Q: What does r2SCAN give for TaW3 (Cm)?
A: The stiffness matrix element C$_{44}$ is 120 GPa, the stiffness matrix element C$_{55}$ is 116 GPa, the stiffness matrix element C$_{66}$ is 147 GPa, the stiffness matrix element C$_{15}$ is 0.9 GPa, the stiffness matrix element C$_{25}$ is 0.0 GPa and the stiffness matrix element C$_{35}$ is 0.7 GPa.